{"compound": "amorphous SiO₂ with 4.1 Si-CH₃ per nm²", "system": "one impact of a neutral 25 eV H atom, incident along the normal, on a line that passes 0.98 Å from H 1.2 Å above the top and 1.54 Å from H 1.4 Å above the top, slab at 0 K", "method": "r²SCAN molecular dynamics", "remark": "the error in the total energy is over a tenth of the energy lost; the slab is thin for this impact; one trajectory, not a mean; a learned potential made the glass", "kinetic energy of the atoms that stay (at the run's end, after 84 fs) [eV]": 0.21, "gain in potential energy (at the run's end, after 84 fs) [eV]": 0.15, "energy carried off by the damping that stands for the surrounding solid (at the run's end, after 84 fs) [eV]": 0.98}
{"compound": "initially clean Si(100)-p(2×2) buckled-dimer surface with F at a coverage of 13.5 × 10¹⁴ cm⁻²", "system": "one impact of a neutral 35 eV Ar atom, impinging normally, impact parameters 0.72 Å (F, 1.0 Å above the top) and 1.81 Å (Si, 0.2 Å below the top), slab 0 K", "method": "r²SCAN molecular dynamics", "remark": "one trajectory, not a mean", "kinetic energy of the atoms that stay (at the run's end, after 473 fs) [eV]": 8.76, "gain in potential energy (at the run's end, after 473 fs) [eV]": 14.12, "energy carried off by the damping that stands for the surrounding solid (at the run's end, after 473 fs) [eV]": 10.42}